Simulation summary

## Pb4SeS3 [Pm-3m]
PBE results
remark: doubtful: it includes the strain energy of another functional's geometry
energy of mixing from PbSe and PbS in the Fm-3m structure: 9.864 meV/atom

## Pb2SeS [P4/mmm]
LDA results
remark: doubtful: it includes the strain energy of another functional's geometry
energy of mixing from PbSe and PbS in the Fm-3m structure: 13.49 meV/atom